DFT results

trigonal Bi2H2STe [P-3m1] was studied in WC, where its ΔE_f equals 0.06 eV/atom. Within r2SCAN+rVV10, tetragonal AgBrOPb [P4/nmm] (at 4 GPa) is found to have a cell length a of 3.858 Å, a c-axis lattice parameter of 12.12 Å, a D_calc of 7.569 g/cm3, a mean NN distance of 2.508 Å, a min. O–1NN distance of 2.282 Å and a maximum first-shell bond length around oxygen of 2.282 Å.